Formula  Space group  Method  MLIP atomic volume at 300 K with phonon contributions [A^3/atom]
monoclinic HfSi2O6  C2/c  a learned potential, at 300 K with vibrations, on a structure that the potential relaxed and DFT didn't  12.58